Within rVV10, a neutral Mo interstitial in TiMoS2Se2 in P3m1 (24-atom cell) is found to have an electronic DOS in a window of about ±0.4 eV centered on the Fermi energy of 0.417 states/eV per atom.

The (010) surface of SnPbSi3CGe4 in Cm (7.8 Å film) was studied in PBE, where its work function Φ equals 4.2 eV.

A sheet of HfZr2Se6 in R-3 (1 layer) was studied in PBE0@PBE, where its VBM depth below vacuum equals 6.3 eV.

Within PBE, Si substituting for Ga in In2GaTe3 in P-3m1 (1 in 4) is found to have a unit cell dimension a of 4.378 angstrom, a unit-cell parameter c of 10.59 angstrom, an average distance from the dopant site to its 6 nearest neighbors of 2.939 angstrom and a volume change per atom of -0.865 %.

Within r2SCAN, neutral Ge_Si in monoclinic ordered Pt2Ge0.5Si0.5 in C2/m (24-site supercell, all Δμ = 0 relative to the elemental phases) (remark: doubtful: it includes the strain energy of another functional's geometry) is found to have a formation energy E_f of 1.1 eV.

Within PBE, trigonal Ag5CoPd3Sn3 in P3m1 is found to have a magnetization M of 0.2 μB/atom.

cubic SrSnO3 in Pm-3m was studied in PET-OMAD-S+D3(BJ) (machine-learned potential), where its GH equals 95.91 GPa, its Hill-averaged Young's modulus equals 239.5 GPa, its elastic constant C11 equals 319.8 GPa, its elastic constant C12 equals 78.44 GPa, its elastic constant C44 equals 82.20 GPa and its Hill-averaged Poisson ratio equals 0.249.

monoclinic Pb6SSe2Te3 in Cm was studied in LDA (remark: doubtful), where its reciprocal of the direction-averaged inverse hole effective mass equals 0.121 m₀.

the orthorhombic ordered Cd0.5Hg0.5S(100) surface in Pmn21 (8.3 Å thin film) was studied in PBEsol, where its VBM depth below vacuum equals 5.9 eV.

Within PBE+D3(BJ), monoclinic S4SnTi in C2/m is found to have a V/N of 20 Å3/atom.

The (10-10) surface of CuZn in R-3m (5.3 Å film) was studied in PBEsol, where its avg. NN distance rNN equals 2.477 angstrom, its film thickness (nucleus to nucleus) equals 4.512 angstrom and its shortest interatomic contact equals 2.437 angstrom.

Within PBE, zinc-blende AlAs in F-43m is found to have a GH of 39.73 GPa, a Hill-averaged Young's modulus of 99.63 GPa, an elastic constant C11 of 104.0 GPa, an elastic constant C12 of 49.20 GPa and an elastic constant C44 of 50.94 GPa. In experiments on it, the shear modulus is 42.4 GPa, the Young's modulus is 116 GPa, the C11 is 119.9 GPa (zincblende), the C12 is 57.5 GPa (zincblende) and the C44 is 59 GPa.

A neutral S vacancy (3-fold site) in Sb2S3 in R-3m (under -0.5% of biaxial strain in the (0001) plane, 35-atom cell, Sb-rich) was studied in PBE+D3(BJ), where its formation energy E_f equals 0.9 eV.

HfZrVN3 in P-3m1 was studied in PBE, where its electronic DOS in a window of about ±0.4 eV centered on the Fermi energy equals 0.541 states/eV per atom.

Within PBEsol, the orthorhombic ordered Ge0.5Sn0.5O2(010) surface in Cmmm (10.0 Å thin film) is found to have a surface energy per unit area of 1.2 J/m^2.

Within PBEsol, Li3Ca in Pm-3m is found to have a V/N of 27 Å3/atom.